According to r2SCAN+rVV10 with spin–orbit coupling, substitutional vanadium (V on Mo) in free-standing 1L 2H-MoS2 (remark: such values missed their lab check) has a (1+/0) CTL above the VBM of -0.26 eV, a (1+/0) CTL below the CBM of 1.99 eV, a (+1/0) transition level referenced to vacuum of -6.38 eV, a (0/1-) CTL above the VBM of 0.58 eV, a (0/1-) CTL below the CBM of 1.15 eV and a (0/-1) transition level referenced to vacuum of -5.55 eV.

At the HSE level, interstitial Ni in anatase TiO2 (space group I41/amd) (remark: a lower state may be missing; less sure for a partly filled d or f shell; the host's gap is unsure; this method missed its lab check) shows a (4+/3+) CTL above the VBM of 0.77 eV, a (4+/3+) CTL below the CBM of 2.91 eV, a (3+/2+) CTL above the VBM of 1.59 eV, a (3+/2+) CTL below the CBM of 2.10 eV, a (2+/1+) CTL above the VBM of 3.27 eV and a (2+/1+) CTL below the CBM of 0.41 eV.